Simulation summary

Q: What does GGA-PBEsol give for Ge diffusion along the coincident-site Cu(111)/TaN(0001) heterointerface (Ta-terminated, WC-type TaN) (4:3 coincidence cell, rotation angle 30°, TaN strained by -0.6% and -0.6%) (remark: the same calculation in r2SCAN missed its lab check; an idealized interface)?
A: The substitutional Ge energy relative to the most stable Ge site there is 0.00 eV, the relative stability of the Ge_Cu–V_Cu pair (energy above the most stable Ge state there) is 0.43 eV and the energy of the Ge interstitial/interstitialcy relative to the lowest-energy Ge configuration there is 0.90 eV.

Task: estimate the RPBE result for germanium diffusion in the Rh lattice (remark: the same calculation in r2SCAN missed its lab check).
Answer: substitutional Ge energy relative to the most stable Ge site there 0.00 eV and relative stability of the Ge_Rh–V_Rh pair (energy above the most stable Ge state there) 1.49 eV

Q: What does r²SCAN give for diffusion of Ge along the Rh(111)–α-quartz SiO2(0001) coincidence boundary, SiO2 being O-terminated (13:4 coincidence cell, rotation angle 13.9°, SiO2 strained by -1.5% and -1.5%) (remark: this method missed its lab check; an idealized interface)?
A: The substitutional Ge energy relative to the most stable Ge site there is 0.00 eV and the relative stability of the Ge_Rh–V_Rh pair (energy above the most stable Ge state there) is 0.26 eV.